Calculated properties

compound; symmetry; system; method; remark; result
triclinic Fe4Al3Si; P-1, #2; (1-10) surface; r2SCAN meta-GGA; -; work function 4.58 eV
VRu15B24; P3m1; -; r2SCAN meta-GGA; the magnetic order is undecided; net magnetic moment 0.01 μB/atom